Calculated properties

Task: estimate the AM05 result for Ba2SrPbTe2S2 (P2/m) (remark: doubtful: it includes the strain energy of another functional's geometry).
Answer: ΔE_mix vs. P2/m Ba2SrPbTe4 and P2/m Ba2SrPbS4 74.23 meV/atom